According to r²SCAN molecular dynamics, the recoil ejection of S from the surface of reconstructed bare monoclinic HfO2(001), then sulfur-substituted (S for O, 2.8 per 100 Å²) (outermost S atom with 2 S-Hf bonds to the surface, 8.662 eV recoil along the outward surface normal, 1.06 nm² cell, 0 K, single trajectory) has a magnetic moment within the S's atomic spheres (at 92.17 fs) of 0.94 μB.
According to r²SCAN+rVV10, the band of the Si-O stretch of O bonded to Hf and Si (mixed with the antisymmetric Hf-O stretch of O bonded to Hf and Si; the lower in wavenumber of 2 such; one mode per cell) at the reacting site before the step (O)2HfCl2* + H2O → (O)2HfCl(OH)* + HCl (earlier: HfCl4 binds at O-H and loses Cl as HCl, then the grafted group loses Cl as HCl to another O-H) on amorphous SiO2 surface with 4.1 OH groups per nm² (A_cell = 1.5 nm²) (remark: one small patch, and a learned potential made the glass) has a mean length of the stretching bonds of 1.605 Å, a Cartesian force constant between the bond's two atoms (along the bond) of 26.7 eV/Å² and a share of the named motion in the band of 57 %.
According to rev-vdW-DF2, TiF adsorbed on Al-terminated γ-TiAl(110) precovered with 17.5 Al per nm² (lateral cell area: 1.37 nm²) (remark: this method missed its lab check on clean surfaces) has a formation energy (against Ti(s), HF(g) and H2(g)) of -1.62 eV and a change in adsorption energy from the clean surface (positive if weaker) of 0.02 eV.
According to rev-vdW-DF2//r²SCAN+rVV10, the reaction Zr(PMe3)* + 4 F* → Zr vacancy + ZrF4(PMe3)(g) at a top Zr atom (originally bonded to 6 F; already out on the surface, 6.4 Å from its lattice site) on fluorinated m-ZrO2(-111) with 18.0 F/nm² (on a reconstructed surface, cell area 1.33 nm²) (remark: not checked against measurements; a state may be metastable; the surface has many rebuilt forms, and lower ones may exist; the surface is metastable, as it has a lower form) has a desorption energy of the etch product of 2.63 eV.
According to rev-vdW-DF2 on r²SCAN+rVV10 geometries, the reaction Sn-O + H2 → Sn-H + H-O of one molecule with one Sn-O bond in amorphous ZnSnO3 (at one 1.96 Å bond picked for a low product, with the attacked Sn bonded to 5 O, and the leaving O to 1 Sn and 2 Zn at angles of 110° and 112° to the bond) (remark: barely checked against measurements; a learned potential made the glass; other bonds change too; probably about 0.2 eV too low, to judge by coupled cluster on molecules; the search is unsure in glasses with a metal; reducing the cations instead may be far more favourable; the attacked bond doesn't fully break) has a transition-state energy (relative to the free gas and the empty glass) of 1.64 eV and an activation barrier (from the molecule's lowest state beside the bond) of 0.95 eV.
According to r²SCAN, the oxygen vacancy near the interface between Al2O3 and In-terminated InP(001) (0.1 Å into the amorphous Al2O3 from interface 1, the upper cation-terminated (001) face of InP against Al2O3, at a site bonded to 1 Al + 2 In) (remark: one site in one model; a metastable level in HSE06; includes a wider rearrangement of the stack; not converged with the cell's size; a lower structure may be missing; the same calculation in HSE06 missed its lab check) has a transition level above valence band of InP (+2/+1) of 0.21 eV.
According to harmonic transition-state theory on r²SCAN+rVV10//rev-vdW-DF2, the elementary step Si2H6* → SiH3SiH2* + H* on F-covered Rh(111) with 11.9 preadsorbed F atoms per nm² (lateral cell area: 1.01 nm²) (remark: the same calculation in rev-vdW-DF2 missed its lab check on clean surfaces' barriers; the saddle has no imaginary mode on a rigid slab; the slab's lower magnetic state isn't used; may be too fast, as any rise to the separated fragments isn't counted; a reactant or product has no intact minimum) has a log10 of the reaction probability per collision from the gas (300 °C, if the layer doesn't block it) of 0.0.
According to harmonic transition-state theory on RPBE//rev-vdW-DF2, the reaction SiBrI3* → SiBrI2* + I* on Si-terminated Mo5Si3(110) (remark: the barrier may be too low, as DFT didn't follow the whole path) has a log10 of the forward rate constant in s⁻¹ (200 °C) of 9.0, a log10 of the forward rate constant in s⁻¹ (300 °C) of 9.6, a log10 of the forward rate constant in s⁻¹ (400 °C) of 10.1, a log10 of the backward rate constant in s⁻¹ (300 °C, per site at unit coverages) of 6.3 and a log10 of the reaction probability per collision from the gas (300 °C) of -2.7.
At the r²SCAN level, an added Sn atom in MoP in P-6m2 (having taken the site of one P, which it pushed off) shows a Bader charge of Sn of 0.17 e, a magnetic moment of Sn of 0 μB, a relaxation volume of 27.5 Å³, a shortest Sn-P distance of 2.56 Å and a shortest Sn-Mo distance of 2.58 Å.
At the HSE06 on r²SCAN geometries level, an O atom (bonded to 4 Zn at 1.89 to 2.41 Å) in amorphous In-Ga-Zn oxide (In:Ga:Zn = 1:1:4) (defect-free, quenched sample 6) (remark: such values missed their lab check; a learned potential made the glass) shows a quadrupole coupling C_Q of ¹⁷O of 2.05 MHz.
At the transition-state theory with Eckart tunneling on PW6B95-D3(BJ)//ωB97X-D3(BJ) level, the gas-phase protolysis SiBr(OH)3 + H2O → Si(OH)4 + HBr (remark: the same calculation in ωB97M-V missed its lab check on rates) shows a log10 of the rate constant in cm³ molecule⁻¹ s⁻¹ (100 °C, high-pressure limit) of -21.1, a log10 of the rate constant in cm³ molecule⁻¹ s⁻¹ (200 °C, high-pressure limit) of -19.7, a log10 of the rate constant in cm³ molecule⁻¹ s⁻¹ (300 °C, high-pressure limit) of -18.7 and a log10 of the rate constant in cm³ molecule⁻¹ s⁻¹ (400 °C, high-pressure limit) of -18.0.
At the PBEsol on HSE06 geometries level, a Pd-for-In substitution (Pd_{In}) in bixbyite indium sesquioxide (charge 0, spin 1/2, on the In site with 6 O at a mean 2.18 Å, about Ci symmetry, nucleus: Pd with 6 O at 2.06 to 2.27 Å, part of the defect and with the most spin) (remark: transition-metal guests' couplings missed their lab check; the orbital term is left out, and may be large) shows an axial ¹⁰⁵Pd hyperfine coupling b (A∥ = a + 2b) of -32.9 MHz.
At the r²SCAN level, a Si-for-Ga substitution neighboring a Mn-for-Ga substitution (Si_{Ga}–Mn_{Ga}) in α-gallium mononitride (charge 0, Cs symmetry, local vibrational mode: the 3rd highest of 8, mainly a stretch of N-Si) (remark: may lie within the host's longitudinal optical band) shows a share of the mode's kinetic energy (on an N 1.78 Å from the defect's Si, the higher in share of 2 such) of 0.46, a share of the mode's kinetic energy (on an N 1.78 Å from the defect's Si, the lower in share of 2 such) of 0.21 and a share of the mode's kinetic energy (on the defect's Si) of 0.13.
At the RPBE on rescaled r²SCAN geometries level, a free-standing 1.86 nm thick (100) film of ScAl in Pm-3m (11 atomic layers, Al-terminated on both sides, T = 300 K, transport along [011]) (remark: not checked against measurements) shows a ballistic conductance per width (Fermi level shifted by -0.2 eV) of 11.4 G₀/nm, a ballistic conductance per width (Fermi level shifted by -0.1 eV) of 10.9 G₀/nm, a ballistic conductance per width (Fermi level shifted by +0.1 eV) of 9.23 G₀/nm and a ballistic conductance per width (Fermi level shifted by +0.2 eV) of 9.46 G₀/nm.
According to LAK on r²SCAN geometries, an O atom (bonded to 4 Ga; 3.95 Å from the defect) at an O vacancy (charge 0; the missing O was bonded to 4 Ga; nearest metals Ga at 1.2 Å, Ga at 1.7 Å, Ga at 2.2 Å, Ga at 2.5 Å and Ga at 3.5 Å) in amorphous Ga2O3 (a-Ga2O3) (remark: such values missed their lab check; a learned potential made the glass) has a quadrupole coupling C_Q of ¹⁷O of 2.84 MHz.
According to r²SCAN, an O atom (bonded to 1 In, 1 Ga and 1 Zn at 1.89 to 2.10 Å) in a-InGaZnO (In:Ga:Zn = 2:1:3) (pristine structure from quench run 5) (remark: such values missed their lab check; a learned potential made the glass) has a quadrupole coupling C_Q of ¹⁷O of 5.21 MHz and a field-gradient asymmetry η of 0.50.